Computed values

When BaMg2S3 [Cc] is calculated with r2SCAN, the static dielectric constant is 10.